Computed values

## CrMoN2 (No. 8)
GGA-PBEsol results
volume: 9.2 Å³ per atom